When Ba2AlO3Cl (P4/nmm) is calculated with r2SCAN+D3(BJ), the formation energy from the elements is -3.1 eV per atom.